[r2SCAN] hexagonal tantalum nitride (space group P-6m2), migration of the argon interstitial, stable configuration: substitutional Ar plus the N it ejects, evaluated at the highest-energy saddle for three-dimensional diffusion, 3 N and 4 Ta around Ar, host N shifted out of lattice positions: net Bader charge of argon = -0.47 e, argon atomic volume V from Bader partitioning = 10.9 Å3
[r²SCAN+rVV10] amorphous La2Si2O7, one Ar atom, at one cell's bottleneck, in a ring of 2 La, 2 Si and 4 O atoms, centred 1.89 Å from the nearest atom of the undisturbed glass, closest contact Ar to O 2.49 Å, at the transition state (remark: a learned potential made the glass; bonds of the glass change): argon partial charge from Bader analysis = -0.03 e, displacement of the most displaced atom of the amorphous host = 0.61 Å, glass strain energy = 1.13 eV
[r²SCAN+rVV10] amorphous TiSi2O6, one Ar atom, at one cell's lowest site, centred 3.23 Å from the nearest atom of the undisturbed glass, closest contact Ar to O 3.25 Å, at rest (remark: a learned potential made the glass): argon partial charge from Bader analysis = 0.00 e, displacement of the most displaced atom of the amorphous host = 0.02 Å, glass strain energy = 0.00 eV